Simulation summary

We ran r²SCAN on ordered Hf₀.₅Zr₀.₅O₂ (Pc) and found that its effective mass of electrons is 1.53 m0.